{"compound": "antipolar Pbca Hf0.5Zr0.5O2 (100) slab in vacuum (6 cation layers)", "system": "indexed using lattice parameters 10.0, 5.2 and 5.1 Å, alternating planes of hafnium and zirconium, uptake of 2 NH3 per 27 Å² cell on each face", "method": "HSE06 on r2SCAN+rVV10 geometries", "remark": "not checked against measurements; the bare film is only metastable; sensitive to the arrangement of H", "change in ionization potential relative to the bare film (from the bulk VBM, averaged over both surfaces) [eV]": -3.29}
{"compound": "free-standing (-111) slab of monoclinic (P21/c) HfO2 with 5 cation layers", "system": "each face with 4 O exchanged for NH per 44 Å²", "method": "one-shot HSE06 on r2SCAN+rVV10 orbitals and geometries", "remark": "not checked against measurements; sensitive to the arrangement of H", "change in ionization potential relative to the bare film (from the bulk VBM, averaged over both surfaces) [eV]": -2.39}
{"compound": "free-standing (010) slab of polar orthorhombic (Pca21) ZrO2 with 6 cation layers", "system": "polar axis [001], H2O-covered surfaces (4 H2O/27 Å² each)", "method": "one-shot HSE06 on r2SCAN+rVV10 orbitals and geometries", "remark": "not checked against measurements; the bare film is only metastable; some molecules are loosely bound and turn easily; sensitive to the arrangement of H", "change in ionization potential relative to the bare film (from the bulk VBM, averaged over both surfaces) [eV]": 0.18}